Calculated properties

Calculations on tetragonal Cu₉NiPt₂ (space group P4/mmm) with PBEsol yield an energy of formation of -0.08 eV per atom.